At the LDA level, MoWGe4 [Cmmm] (at 3 GPa) shows a density of states within about 0.2 eV of the Fermi energy of 0.262 states/eV per atom.
At the HSE06 level, AgAuSe2 [C2/m] (lattice fixed to that of AgAuS2) shows a density of states within about 0.2 eV of the Fermi energy of 0.071 states/eV per atom.
According to OFR2, MgSn2 [P-62m] (lattice fixed to that of MgIn2) (remark: doubtful) has a density of states within about 0.2 eV of the Fermi energy of 0.460 states/eV per atom.
At the vdW-DF-C09 level, Ag5Al [P4/mmm] shows a density of states within about 0.2 eV of the Fermi energy of 0.279 states/eV per atom.
At the r2SCAN level, FeS (iron monosulfide) [P6_3/mmc] shows a density of states within about 0.2 eV of the Fermi energy of 0.816 states/eV per atom.
According to PBEsol+SOC, Bi2In2S [R-3m] has a density of states within about 0.2 eV of the Fermi energy of 0.455 states/eV per atom.
At the N12 level, Co2La2PbSi [P4mm] (lattice fixed to that of La2Co2GeSi) shows a density of states within about 0.2 eV of the Fermi energy of 0.769 states/eV per atom, a spin polarization near EF of 30.17 % and a maximum site-projected spin moment of 0.298 μ_B.
At the rSCAN level, AgAl3Ca3Sn2 [P-62m] shows a density of states within about 0.2 eV of the Fermi energy of 0.222 states/eV per atom.